Simulation summary

At the VASP (PBE) level, magnesium in Al₁₀Ga₂₆N₃₆ shows a trap energy ET − EV of 0.1994 eV, a hole capture barrier of 0.0726 eV, a deep-level transient spectroscopy (DLTS) peak temperature of 93.4 K and a radiative electron capture coefficient of 3.45 10⁻¹³ cm³/s.
According to VASP (PBE+U), the (Ba, O) pair in the GaN host has a trap energy ET − EV of 0.7840 eV, a log10 of the hole-capture rate coefficient of -7.29 cm³/s and a radiative electron capture coefficient of 1.10 10⁻¹³ cm³/s.
According to VASP (HSE06 on PBE+U geometries), 10-nm-thick Ga₂₁In₁₅N₃₆ containing Be–O pairs has a trap energy ET − EV of 0.3320 eV.
According to HSE06 with charge correction, with the valence edge from PBE+U shifted to HSE06, Be–S in 10 nm of Ga21In15N36 has a trap energy ET − EV of 0.3094 eV.
At the VASP (PBE+U) level, 6-nm-thick Ga₂₂In₁₄N₃₆ containing Be–O pairs shows a trap energy ET − EV of 0.2375 eV.
According to VASP (PBE+U), calcium in Al₁₈Ga₁₈N₃₆ has a trap energy ET − EV of 1.005 eV, a hole capture barrier of 0.128 eV, a log10 of the hole-capture rate coefficient of -6.78 cm³/s and an emitted photon energy hν of 2.79 eV.
At the HSE06 with charge correction, and PBE+U band edges corrected to HSE06 level, C in Al6Ga30N36 shows a trap energy ET − EV of 1.080 eV and an emitted photon energy hν of 2.10 eV.
According to HSE06 with charge correction, band edges from PBE+U corrected to HSE06, a 400 nm Ga₁₉In₁₇N₃₆ layer (doping level 1E17/cm³) containing Sr impurities has a trap energy ET − EV of 0.7970 eV.
According to VASP (PBE+U), Sr in 25 nm of Ga26In10N36 has a trap energy ET − EV of 0.7844 eV, a decimal logarithm of the non-radiative Shockley–Read–Hall lifetime of -3.71 s and a log10(IQE) at J = 10 A cm⁻² of 1.95 %.
At the VASP (HSE06 on PBE+U geometries) level, C in Al7Ga29N36 shows a trap energy ET − EV of 1.086 eV, an emitted photon energy hν of 2.16 eV and a radiative electron capture coefficient of 0.423 10⁻¹³ cm³/s.
At the VASP (HSE06 on PBE+U geometries) level, the (Sr, O) pair in the Al₁₈Ga₁₈N₃₆ host shows a trap energy ET − EV of 0.8900 eV, a log10 of the hole-capture rate coefficient of -7.25 cm³/s and a radiative electron capture coefficient of 1.61 10⁻¹³ cm³/s.